Computed values

We ran DFT (r2SCAN) on a Zn atom (neighbours O at 2.05, 2.06, 2.07, 2.08 and 2.17 Å; nearest metal Ga at 2.82 Å; 3.05 Å from the defect) at an O vacancy with one H 3.6 Å away (charge 0; as H on metal; the missing O was bonded to 1 In, 2 Ga and 1 Zn; the metals nearest to the vacant site are Ga at 1.8 Å, Zn at 2.7 Å, Ga at 3.0 Å, Ga at 3.4 Å and Ga at 3.7 Å) in InGaZnO₄ in a low-density amorphous state at 4.75 g/cm³ (remark: a learned potential made the glass; this form is never the stable one in HSE06) and found that its net s spin on the atom (in its PAW sphere) is 0.002 electrons, its net p spin on the atom (in its PAW sphere) is 0.001 electrons and its net d spin on the atom (in its PAW sphere) is 0.002 electrons.